Simulation summary

N<sub>2</sub>H<sub>4</sub>* → NH<sub>2</sub>NH* + H* on Ru(0001) precovered with 2.9 tmm nm⁻², 1.02 nm² cell, tmm: trimethylenemethane by rev-vdW-DF2 (remark: this method missed its lab check on clean surfaces' barriers) => activation energy from the adsorbed reactant 0.72 eV, reverse barrier height, E<sub>b</sub>,rev, from products at infinite separation on the surface 1.35 eV, change in transition-state energy from the clean surface, with both energies relative to the gas 0.94 eV
Sr-doped m-HfO<sub>2</sub> (P21/c, 6.25% cation substitution, 3.12% of O sites vacant for charge compensation, dopants filling successive cation planes normal to the polar-phase c axis), supercell of Hf<sub>30</sub>Sr<sub>2</sub>O<sub>62</sub>, σ<sub>ij</sub> = 0 for all components by r2SCAN (remark: not checked against measurements) => relative energy with respect to the ferroelectric Pca2_1 phase -47.9 meV per formula unit
the reaction SiCl4* → SiCl3* + Cl* on Co/Si-terminated CoSi(100) precovered with 1.9 (EtCp) per nm², 1.56 nm² cell by optB88-vdW//rev-vdW-DF2 (remark: the same calculation in rev-vdW-DF2 missed its lab check on clean surfaces' barriers; DFT didn't follow the whole path; the clean surface's cell may differ in width) => change in transition-state energy from the clean surface, with both energies relative to the gas -0.11 eV
β-Si<sub>3</sub>N<sub>4</sub>(0001) (NH<sub>2</sub>: 6.0/nm², NH: 6.0/nm²), reaction N-SiH2(NHtBu)* + H → N-SiH2* + tBuNH2 (ligand's removal by a hydrogen atom; following N-H* + SiH2(NHtBu)2 → N-SiH2(NHtBu)* + tBuNH2; the grafted Si is bonded to one NH of the surface), periodic cell with a 1.50 nm² cross section by HSE06-D3(BJ)//r2SCAN+rVV10 (remark: not checked against measurements) => net energy change from isolated reactants to isolated products -0.07 eV